Calculations on gaseous CrBr⁻ (anion of: chromium monobromide) with ωB97M-V//ωB97X-D3(BJ) (remark: a ground state's spin is unsure) yield a multiplicity of the electronic ground state of 7.
With r2SCAN+rVV10, we obtain for the reaction Mo(CO)6 → Mo(CO)5* + CO at a full inhibitor layer of (dimethylamino)dimethyl(octyl)silane (bound by SiMe2(nOct)(NMe2) + H* → SiC10H23* + C2H7N; 2.7 per nm²) on amorphous Al2O3 with 7.2 OH per nm² (1.11 nm² cell) (remark: not checked against measurements; from a constrained structure, not a true saddle; one patch of a glass that a learned potential made; the slab has a lower form) an energy of the transition state with respect to the separated reactants of 5.62 eV and an Ea from the adsorbed state of 6.34 eV.
Calculations on a Zn atom (bonded to 4 O; 3.86 Å from the defect) at an O vacancy holding one H (charge -1; as H on metal; the missing O was bonded to 2 Ga and 1 Zn; nearest metals Ga at 1.8 Å, Zn at 2.0 Å, Ga at 2.4 Å, Zn at 2.5 Å and Zn at 3.1 Å) in amorphous In-Ga-Zn oxide (In:Ga:Zn = 1:3:6) with HSE06 on r2SCAN geometries (remark: such values missed their lab check; a learned potential made the glass; it may ionize in a larger cell; metals trap two of the electrons, and in HSE06 such forms are almost never as stable as charge +1) yield a ⁶⁷Zn quadrupole coupling constant (C_Q) of 28.1 MHz.
With r2SCAN+rVV10, we obtain for wurtzite GaN doped with 33.3% La on the cation sites (ε = +1% (biaxial), (0001) film, Ga32La16N48 SQS supercell, collective wurtzite-to-wurtzite inversion via the layered-hexagonal geometry) (remark: this method missed its lab check; real films switch at far lower fields) an Ec,int from the path's maximum slope, forward direction of 35.3 MV/cm and a backward intrinsic coercive field (maximum-slope estimate from the switching path) of 29.6 MV/cm.
With RPBE//rev-vdW-DF2, we obtain for CH3OH* → CH3O* + H* on Mo(110) precovered with 6.2 Br/nm² (slab cell with a surface area of 1.12 nm²) an Ea from the adsorbed reactant of 0.52 eV, an Ea,rev (from separately adsorbed products) of 1.63 eV and an ETS(covered) − ETS(clean), both relative to the gas phase of 0.35 eV.
With HSE06, we obtain for Fe incorporated on the Ti sublattice (Fe_Ti) in anatase TiO2 (ground-state configuration in each charge state) (remark: not checked against measurements) a charge-state -2 relaxation volume, Fermi level pinned to the valence band edge of 5.5 Å3 and an Ω_rel for q = -2 with EF at the conduction-band minimum of 5.9 Å3.
With r2SCAN+rVV10, we obtain for NH3 adsorbed on bare zinc-blende ZnS(110) (molecularly adsorbed at 0.82 per nm²) a shortest adsorbate–surface N–Zn distance of 2.07 Å, a min. d(H···S), H-bond with the adsorbed molecule's N-H as the donor of 2.64 Å and a largest Δr(N–H) upon adsorption of 0.007 Å.
With r2SCAN+rVV10, we obtain for a free-standing (111) film of 5 cation layers cut from polar orthorhombic (Pca21) HfO2 (polar axis c, with 1 × (O replaced by 2 F) on each face per 45 Å² cell) (remark: not checked against measurements; includes the effect of the field from its faces' net charge) an excess energy normalised to surface area, averaged over both sides, taking the crystal and free HF and H2O at 0 K as zero of 0.870 J m-2, a total energy referenced to the monoclinic (P21/c) bulk crystal and isolated HF and H2O at T = 0 K of 288.7 meV per cation and a ΔE per O → 2 F exchange vs. the bare slab (HF in, H2O out, negative if favorable) of -2.503 eV.
With r2SCAN-D4//ωB97X-D3(BJ), we obtain for e + RhF2(OH) → OH + RhF2+ + 2e (dissociative ionization, gas phase) (remark: not checked against measurements) a thermochemical threshold at 0 K of 12.99 eV.
With r2SCAN+rVV10, we obtain for H at the coincidence interface of Ir(111) with two sheets of graphene (area per solute 0.83 nm², commensurate at 13:16 surface cells, twist angle of 13.9°, in-plane strains of -0.5% and -0.5% in the graphene) (remark: the same calculation in r2SCAN missed its lab check; an idealized interface, with no sites tried inside the graphene) a Rice-Wang strengthening energy per solute atom (negative if embrittling) with the solute on the graphene fracture surface of 1.93 eV and a change in the work of separation per area (solute on the graphene fracture surface) of 0.37 J/m².
Calculations on the reaction iPr-amd* → CH3CH(CH2)NC(CH3)NCH(CH3)CH3* + H* on Co/Si-terminated CoSi(100) (iPr-amd: N,N'-diisopropylacetamidinate) with optB88-vdW//rev-vdW-DF2 (remark: the same calculation in rev-vdW-DF2 missed its lab check) yield an Ea from the adsorbed reactant of 0.67 eV.
Calculations on the 8-formula-unit perovskite CaTiO3 cell containing 1 Mg in place of Ti and 1 vacant O site (relaxed to zero stress, lowest-energy configuration sampled, SG P1) with r2SCAN+rVV10 (remark: not checked against measurements) yield a largest O displacement magnitude u_max from ideal positions of 0.55 Å.
With RPBE-D3//r2SCAN+rVV10, we obtain for SiH(NMe2)3 adsorbed on β-Si3N4(0001) with 6.0 NH2 and 6.0 NH per nm² (molecularly adsorbed at 0.67 per nm²) (remark: not checked against measurements) an E_ads (negative for stable adsorption) of -0.71 eV.
Calculations on SiC (P63mc, No. 186) (4H polytype, [2-1-10] uniaxial tension, all other stress components zero) with r2SCAN yield a dilatation at 1% applied strain in tension of 0.7 %, a dilatation at 2.5% applied strain in tension of 1.8 %, a dilatation at 5% applied strain in tension of 3.5 %, a dilatation at 7.5% applied strain in tension of 5.3 %, a dilatation at 10% applied strain in tension of 6.9 % and a dilatation at 12.5% applied strain in tension of 8.5 %.
With PBE0-D3(BJ)//ωB97X-D3(BJ), we obtain for the gas-phase dissociative electron attachment e⁻ + ReOF2 → ReOF + F⁻ (remark: not checked against measurements) a thermochemical threshold at 0 K of 2.17 eV.
With r2SCAN+rVV10, we obtain for B2H6 adsorbed on Si(100)-(2×1) with one OH and one H per dimer, all OH on the same side of the row (molecularly adsorbed at 0.85 per nm²) a minimum nonbonded H(ads)···H(surf) distance of 1.84 Å and a largest Δr(B–H) upon adsorption of 0.007 Å.